First-principles data

Crystal, Symmetry, Method, Free-carrier plasma frequency [eV], √⟨v_F²⟩ [×10⁵ m/s], Figure of merit ρ0λ [×10⁻¹⁶ Ω m²], Minimum plasma frequency [eV], Plasma frequency along the direction where it is highest [eV], ρλ along the most favorable axis [×10⁻¹⁶ Ω m²]
Na3RhPu3S8, R-3m, r²SCAN, 0.34, 0.43, 283, 0.04, 0.41, 193
Ca2CoRh2Ir2B4, Fmmm, r²SCAN, 3.27, 3.58, 18.6, 2.36, 4.00, 13.7
FrCo5Se8, C2/m, r²SCAN, 0.39, 1.41, 508, 0.33, 0.44, 408
La3IrNSe, P21/m, r²SCAN+rVV10, 2.16, 3.23, 36.9, 1.76, 2.38, 29.9
Mn2Rh4Ir3, C2/m, r²SCAN, 3.04, 2.26, 13.1, 2.68, 3.34, 10.8
Y3ZrP4, Cmmm, r²SCAN, 4.05, 8.05, 24.3, 3.98, 4.13, 23.6
RbMn2Ti2O7, Imm2, r²SCAN+U, 1.51, 3.61, 78.2, 0.04, 2.61, 26.1
ZrTaGe2Sb2, P4mm, r²SCAN, 3.18, 5.25, 28.6, 1.62, 3.72, 21.6
SrMgZn2In2, P-3m1, r²SCAN, 4.81, 8.09, 18.2, 4.45, 4.98, 17.1
Ru2CuZn, P4mm, r²SCAN, 4.81, 4.99, 11.0, 2.99, 5.50, 8.32
La3Ag4Si4, Immm, r²SCAN, 2.61, 4.50, 35.2, 1.93, 3.40, 22.6
La2GaAl3, Pmm2, r²SCAN, 3.63, 4.98, 19.3, 3.07, 3.96, 16.2